| formula | symmetry | system | theory | ionization energy [eV] |
|---|---|---|---|---|
| monoclinic AlGa₂In₃P₆ | C2, No. 5 | (100) surface, 12.0 Å film | PBE | 5.3 |